Simulation summary

HfTa₂ in No. 194 by r2SCAN meta-GGA → volume per atom 20 A^3/atom
AuSn2S in R-3m by r2SCAN meta-GGA → volume per atom 23 A^3/atom
CsRb(ClO₃)₂ in No. 15 by r2SCAN meta-GGA → conduction-band effective mass 6.40 m₀
Ca₃LaMg₈ in No. 160 by r2SCAN meta-GGA (remark: metallic, and in good metals electrons carry most of the heat) → κe (Wiedemann–Franz, 300 K) 23 W m⁻¹ K⁻¹, K/μ 1.47, speed of longitudinal sound waves 5.33 km s⁻¹, transverse sound velocity 3.18 km s⁻¹, vm 3.52 km s⁻¹, ΘD 344 K, minimum lattice contribution to the thermal conductivity 0.70 W m⁻¹ K⁻¹
LiBaUN₃ in No. 11 by r2SCAN meta-GGA → average Bader charge of Li 0.85 e, average Bader charge of Ba 1.44 e, average Bader charge of U 2.46 e, average Bader charge of N -1.58 e
SrCu₄P₂ in No. 136 by r2SCAN meta-GGA → small-sphere absorption in water over the 400–700 nm range 15 μm²/μm³, small-sphere absorption in water over the 700–1350 nm range 6.2 μm²/μm³
GdNi₇O₁₂ in No. 204 by r²SCAN+U → average Bader charge of Gd 2.20 e, average Bader charge of Ni 1.47 e, average Bader charge of O -1.04 e
HgMnTe₂ in No. 160 by r²SCAN+rVV10 → 5d orbital population per Hg atom (occupied states) 10, normalized first moment of the occupied Hg 5d projected density of states about EF -6.23 eV, 3d orbital population per Mn atom (occupied states) 5.5, normalized first moment of the occupied Mn 3d projected density of states about EF -3.46 eV, 5s orbital population per Te atom (occupied states) 1.9, normalized first moment of the occupied Te 5s projected density of states about EF -11.46 eV